DFT results

formula	symmetry	case	functional	remark	result
Mg2InSbN4	Pmn2_1, No. 31	Na incorporated on the Mg sublattice (Na_Mg), sublattice concentration 1/16	r2SCAN	-	lattice constant a 6.829 Å; lattice constant b 5.980 Å; lattice constant c 5.506 Å; mean distance from the doped site to its 4 nearest neighbours 2.300 Å; change in volume per atom 0.933 %
GaAlBAs3(100) surface	Imm2, No. 44	7.5 Å slab	vdW-DF3-opt2	-	ionization potential 4.9 eV
Ca2Pd6Sb3 (calcium palladium antimonide)	P-62m, No. 189	(10-10) surface plane, 19.7 Å slab	r2SCAN+rVV10+SOC	doubtful: it includes the strain energy of another functional's geometry	surface energy 0.9 J/m²
RbSbS2	P-1	Se substituting for S (site 3 of 4), 1 in 16	DD-RSH-CAM	-	calculated widest gap near the Fermi level 3.238 eV; calculated gap between filled and empty levels 3.238 eV
SrSnF6	Fm-3m	(001) surface, 8.7 Å film	r2SCAN	-	electron affinity 3.3 eV
Cd4Zn2S3Te3	P3m1	Hg substituting for Cd (site 2 of 4), 1 in 12	r2SCAN	-	lattice constant a 4.296 Å; lattice constant c 21.02 Å; mean distance from the doped site to its 4 nearest neighbours 2.673 Å; change in volume per atom 0.145 %
ordered Zr0.2Ti0.8Se2	P-3m1, No. 164	neutral Se self-interstitial (Se_i), relative to the pure elements, supercell of 45 atoms	rVV10	-	defect formation energy 1.8 eV
Ir-Rh compound Ir2Rh	P4/mmm, No. 123	(110) surface plane, 7.6 Å slab	HSE06	doubtful: it includes the strain energy of another functional's geometry	surface energy 3.3 J/m²
Rh-Al compound Rh3Al	P4/mbm, No. 127	neutral antisite Rh on the Al sublattice (Rh_Al), 32 atoms per supercell	HSE06	-	density of states within about 0.4 eV of the Fermi level 0.590 states/eV per atom
Ni-Au-Sn compound Ni2AuSn4	R-3m, No. 166	(10-11) surface plane, 3.6 Å slab	PBEsol	doubtful	density of states within about 0.2 eV of the Fermi level 0.824 states/eV per atom
KBrF4	I4/mcm, No. 140	Se incorporated on the F sublattice (Se_F), sublattice concentration 1/16	r2SCAN	-	net spin moment of the cell 1 μB; largest spin moment on one atom 0.512 μB
Ti13Ni2	P-1	(010) surface, 12.8 Å film	PBEsol	-	density of states within about 0.2 eV of the Fermi level 1.354 states/eV per atom
In-Al compound In6Al7	R-3m, No. 166	-	r2SCAN	-	lattice constant a 5.623 Å; lattice constant c 29.74 Å
Hf2TaNbGe2 (hafnium tantalum niobium germanide)	Immm, No. 71	(100) surface plane, 7.6 Å slab	r2SCAN+SOC	-	calculated band gap 0.0 eV
HfSe (hafnium selenide)	P6_3/mmc, No. 194	neutral missing Hf atom (V_Hf), 36 atoms per supercell	HISS	-	density of states within about 0.4 eV of the Fermi level 0.270 states/eV per atom
GdPtP	P-6m2	(11-20) surface, 6.2 Å film	HSE06	-	calculated band gap 0.0 eV